Sn4MgGeO6, two-dimensional crystal; r²SCAN (remark: doubtful: the cell and its end members may not have kept one structure); enthalpy of mixing from the two-dimensional end members MgSn5O6 and MgGe5O6 of the same structure type 1.099 meV atom⁻¹
MgSn2Ge3O6, sheet; MACE-MPA-0 (machine-learned potential) (remark: doubtful: the cell and its end members may not have kept one structure); enthalpy of mixing from the two-dimensional end members MgSn5O6 and MgGe5O6 of the same structure type 6.491 meV atom⁻¹